First-principles data

When cubic Pb₂HfSrO₆ (space group F4̄3m) is calculated with GAM, the heat of formation is -1.80 eV atom⁻¹.